Calculated properties

formula & symmetry & system & method & remark & result \\
\hline
SiO2(101) (α-cristobalite, 4.9 single silanols/nm²) & - & reaction O-NbF4* + H2O → O-NbF3(OH)* + HF (co-reactant's ligand exchange; following O-H* + NbF5 → O-NbF4* + HF; the grafted Nb is bonded to one O and one OH of the surface), simulation cell of area 1.63 nm² & transition-state theory on HSE06-D3(BJ)//r²SCAN+rVV10 & r2SCAN+rVV10 missed its lab check on barriers; the products lie above the transition state & common logarithm of the rate coefficient in s⁻¹ for reaction from the adsorbed state at T = 400 °C 6.1 \\
amorphous Ga-Zn oxide (Ga:Zn = 2:1) & - & O atom (bonded to 2 Ga and 2 Zn; 2.82 Å from the defect) at an O vacancy (charge +2; the missing O was bonded to 2 Ga and 1 Zn; nearest metals Zn at 2.4 Å, Ga at 2.5 Å, Ga at 2.8 Å, Ga at 2.9 Å and Zn at 3.3 Å) & r²SCAN & such values missed their lab check; a learned potential made the glass & ¹⁷O quadrupolar coupling constant C_Q -2.30 MHz; quadrupole asymmetry parameter η 0.18 \\
zinc-blende GeSi & F-43m & Pd on Ge's site & r²SCAN with HSE06 band edges & less sure for a partly filled d or f shell & (0/+1) charge transition level above the VBM 0.21 eV; donor ionization energy (0/+1) 0.89 eV \\
ordered Ga0.25Al0.75P & No. 215 & bismuth-for-aluminum substitution, chemically ordered alloy & DD-RSH-CAM & - & zero-phonon energy for hole capture at a centre of charge 0 1.44 eV; dFC (hole capture, initial charge state 0) 0.16 eV; average phonon energy for hole capture in charge state 0 41 meV; lower-bound Huang-Rhys factor for capture of a hole by the defect with charge 0 3.9; classical energy barrier for hole capture by multiphonon emission at charge 0 2.52 eV; Eem (radiative h⁺ capture, initial charge 0) 1.28 eV \\
the aqueous cleavage of the Y-O bond of Y(OH)2(H2O)-OY(OH)2(H2O) (a cluster model of Y2O3) by H2O2 (keeping its O-O bond) & - & 3 further explicit waters, etchant at 1 mol/L, a path on which the metal first binds the new group & ωB97M-V/SMD//B3LYP-D4 & this method missed its lab check; includes the metal's uptake of water; the metal may hold too few waters; forms with a further bridge, which can be much lower, were left out & ΔGRC relative to isolated reactants (T = 25 °C) -73.6 kJ mol⁻¹; first transition-state free energy referenced to the reactants at infinite separation (yttrium–oxygen bond formation, 25 °C) -48.4 kJ mol⁻¹; free energy at 25 °C of the intermediate with the bond unbroken and a new non-aqua ligand on the metal centre, relative to the isolated reactants -100.0 kJ mol⁻¹; ΔG‡(TS2) with respect to the separated reactants for Y–O bond scission at 25 °C -52.2 kJ mol⁻¹; ΔG of the product complex vs. separated reactants (25 °C) -68.7 kJ mol⁻¹ \\
ordered Ga0.75Al0.25P & No. 215 & rhodium-for-gallium substitution, ordered alloy, chemical potentials referenced to the elemental phases & HSE & a lower state may be missing; a hybrid suits this metal reservoir poorly; not checked against measurements & ΔEf(q = +1) with the Fermi energy at the VBM 1.04 eV; ΔEf(q = 0) with the Fermi energy at the VBM 1.58 eV \\
the gas-phase protolysis MoH2(O)Cl2 + H2 → MoH3(O)Cl + HCl & - & - & CCSD(T)//ωB97X-D3(BJ) & the same calculation in ωB97M-V missed its lab check on transition metals' reaction enthalpies & molar reaction enthalpy ΔrH at T = 298 K 73.8 kJ mol⁻¹ \\
non-crystalline In–Ga–Zn oxide with [In]:[Ga]:[Zn] = 1:1:4 & - & random atom, in the absence of defects & LAK ΔSCF on r²SCAN geometries & not checked against measurements; a learned potential made the glass & maximum ΔEB(In 3d) over 12 sites, referenced to the mean for In in the defect-free film 0.39 eV; 1-standard-deviation spread of the In 3d XPS chemical shift over 12 sites 0.22 eV; ΔEB(In 3d) relative to the In average in the defect-free film (mean of the 9 sites coordinated to 5 O) -0.03 eV; ΔEB(In 3d) relative to the In average in the defect-free film (mean of the 3 sites coordinated to 6 O) -0.09 eV; mean shift in O 1s core-electron binding energy (ΔCEBE) across 48 sites, measured from the oxygen average in the defect-free film -0.03 eV; O 1s core-level binding energy shift relative to the O average in the defect-free film (minimum over 48 sites) -0.66 eV \\
one Ca atom on free-standing monolayer 1T-SnS2 with one S vacancy in the upper face & - & - & r²SCAN+rVV10 & this method missed its lab check & energy at the top of the pass-through barrier, relative to the atom far from the sheet -3.11 eV; energy at the through-sheet saddle point with respect to bulk calcium -0.87 eV; energy difference between the penetration transition state and an adatom on the pristine sheet, positive if the transition state is higher 1.00 eV \\
titanium dioxide & No. 141 & anatase, shearing (010) planes in the [100] direction, other stresses allowed to relax & r²SCAN & past the first instability in r2SCAN & stored elastic energy under 38.5% shear deformation 348.4 meV per atom; stored elastic energy under 42% shear deformation 407.8 meV per atom \\
the gas-phase ligand exchange SiHCl3 + Ga(CH3)3 → SiCl3CH3 + GaH(CH3)2 & - & - & PW6B95-D3(BJ)//ωB97X-D3(BJ) & not checked against measurements & ΔH‡(298 K) relative to separated reactants on the singlet surface 85.5 kJ mol⁻¹ \\
amorphous TiSi with one added La atom & - & starting positions at the largest voids, after relaxation, mean over sites & PBEsol on r²SCAN geometries & the same calculation in r2SCAN missed its lab check; a learned potential made the glass; some hops end in hardly any well; single hops understate the barrier to diffusion & minimum migration energy for one hop 2.33 eV; insertion energy at the transition state of the easiest hop, with respect to bulk La 3.23 eV \\
clean, distorted cubic TaN(100) surface & - & Cl atom (bonded to Mo, and to Ta of the surface; Cl-Mo 2.56 Å, Cl-surface Ta 2.46 Å; one of 2 alike) of intact adsorbed MoOCl4, surface coverage 0.65 nm⁻² & r²SCAN ΔSCF on r²SCAN+rVV10 geometries & not checked against measurements; the thin slab distorts; the surface is metastable, as it has a lower form; partly dissociated, with a bond stretched by over 18%; the slab is probably too thin, so it may be 0.4 eV off; at best metastable, as a reacted form is lower & Cl 2p3/2 BE shift (after adding the work function of the surface without adsorbates, reference: Cl attached to Mo in MoOCl4 vapor) -3.61 eV; Cl 2p3/2 BE shift, initial-state part (adsorbate-free surface WF added, reference: Cl bonded to Mo in gas-phase MoOCl4) -1.77 eV; Cl 2p3/2 BE shift due to final-state effects, referenced to Cl bound to Mo in MoOCl4 vapor (WF of the adsorbate-free surface added to the BE) -1.84 eV \\
transition state of the gas-phase silylation Cu(iPr-amd) + SiHCl3 → Cu(SiCl3) + HiPr-amd & - & singlet path; HiPr-amd: N,N'-diisopropylacetamidine, iPr-amd: N,N'-diisopropylacetamidinate & ωB97X-D3(BJ) & - & magnitude of ν_imag 787 cm-1; r(Cu–Cl) for the extra bond linking the two reactants 2.22 Å; Cu-Cl Mayer bond order (extra bond between the reactants) 0.55; net Hirshfeld charge on the first reactant moiety 0.11 e \\
monoclinic hafnium oxide & No. 14 & aluminum-for-hafnium substitution adjacent to an aluminum-for-hafnium substitution, lowest-energy configuration for each charge state & DD-r²SCAN & not checked against measurements & algebraically smallest eigenvalue of Pij, the elastic dipole tensor, in the 0 charge state (positive if the crystal expands) -31.1 eV; intermediate principal elastic dipole component, charge 0 (sign convention: positive = expansive) -13.1 eV; largest eigenvalue of the defect force-dipole tensor at charge 0 (positive when the defect expands the lattice) -0.7 eV \\
the gas-phase protolysis Ga(CH3)F2 + HF → GaF3 + CH4 & - & - & PW6B95-D3(BJ)//ωB97X-D3(BJ) & - & molar reaction enthalpy ΔrH at T = 298 K -56.2 kJ mol⁻¹ \\
osmium & No. 194 & freestanding 0.65 nm thick membrane with (0001) surface orientation, made, 3 atomic layers thick, top surface covered by an ordered chlorine overlayer at 7.7 atoms nm⁻² & RPBE on rescaled r²SCAN geometries & this method missed its lab check on elements' work functions & electron work function W, mean of the top and bottom sides 5.19 eV \\
HCOOH* on C6H6-precovered Mo(321), 1.2 C6H6 nm⁻² & - & A = 1.67 nm² & RPBE//rev-vdW-DF2 & the same calculation in rev-vdW-DF2 missed its lab check on clean surfaces & Ead (negative = bound) -1.07 eV \\
SiH3OCH3* → SiH2OCH3* + H* on Si-terminated HfSi(210) (b < c < a) & - & - & rev-vdW-DF2 & this method missed its lab check & barrier height from the adsorbed reactant to the transition state 0.15 eV; Ea,app (from the gas-phase reactant) -1.53 eV \\
the gas-phase protolysis SiH(CH3)3 + H2 → SiH2(CH3)2 + CH4 & - & - & PW6B95-D3(BJ)//ωB97X-D3(BJ) & - & molar reaction enthalpy ΔrH at T = 298 K -15.3 kJ mol⁻¹ \\
titanium aluminum nitride Ti2AlN & No. 194 & C bound to the N vacancy, C adjacent to 6 Ti & r²SCAN & not checked against measurements; the lowest interstitial has a host atom off its site, which may take a high barrier to reach; in the undisturbed crystal it would dissolve less, bind to vacancies more strongly and perhaps move faster & ZPE-uncorrected E_bind(C_i–vacancy) with attraction taken as positive 3.62 eV; binding energy Eb between the vacancy and the C interstitial (zero-point vibrations included, positive if binding is favourable) 3.62 eV \\
amorphous In-Ga oxide (In:Ga = 2:1) & - & O atom (bonded to 2 In and 1 Ga; 2.67 Å from the defect) at interstitial H (charge +1; as a hydroxyl; nearest metals In at 2.5 Å, In at 2.7 Å, Ga at 2.7 Å, In at 2.7 Å and In at 2.9 Å) & LAK on r²SCAN geometries & such values missed their lab check; a learned potential made the glass & ¹⁷O quadrupolar coupling constant C_Q 4.91 MHz \\
Ga2O3 in the amorphous state & - & Ga atom (bonded to 4 O at 1.82 to 1.89 Å) (the 4th highest in coupling of 4 such), melt-quench model no. 8, without defects & r²SCAN with semicore states & such values missed their lab check; a learned potential made the glass & ⁷¹Ga QCC (C_Q) -24.3 MHz \\
niobium nitride Nb4N3 & No. 139 & H bound to the N vacancy, lowest in energy of the symmetry-distinct N sites, H–Nb coordination number 6 & r²SCAN & - & smallest ħω of the three localized H modes in a rigid host lattice 106 meV; H vibrational energy ħω (middle of three modes, frozen host lattice) 106 meV; highest of the three localised-mode energies of hydrogen (frozen host) 145 meV \\